DFT results

O4 Pb1 Ra2 (C2/m); DFT (r2SCAN) (remark: the crystal is unstable); O₂ release energy: 2.61 eV per molecule